DFT results

LaCoPoO6 (space group P312, No. 149) by r2SCAN -> calculated minimum vertical band gap 1.522 eV